DFT results

formula  space group  method  density [g/cm³]  energy above competing phases [meV/atom]  cohesive energy [eV/atom]
tetragonal MoCsO3F  P-42_1m  r2SCAN+rVV10  5.04  -14  5.17
trigonal Mg2Gd2O5  P-3m1  r²SCAN  6.29  80  6.16